Computed values

The (001) surface of pyrite-type CdS2 (space group Pa-3) (9.4 Å film) was studied in HSE06@PBE, where its E_vac − E_VBM equals 5.5 eV.